crystal & space group & functional & remark & energy of formation [eV per atom] \\
\hline
NbNiSi & Pnma, #62 & GGA-PBEsol & - & -0.80 \\
W$_{4}$S$_{6}$TeSe & Pm, #6 & r2SCAN+D3(BJ) & - & -0.80 \\
AuAsS$_{4}$ & P$\bar{1}$, #2 & rVV10 & - & -0.04 \\
Mg$_{2}$InSbO$_{6}$ & R3, #146 & MS2 & doubtful: it includes the strain energy of another functional's geometry & -2.23 \\
PtAgHg$_{3}$Cu$_{3}$ & Pmmm, #47 & HSE & doubtful: it includes the strain energy of another functional's geometry & 0.01 \\
IrAlF6 & R-3 & HSE & - & -2.59 \\
NaCuP6O16 & C2/m & N12 & - & -1.99 \\
Cs$_{2}$MgI$_{4}$ & I4/mmm, #139 & r²SCAN & - & -1.68 \\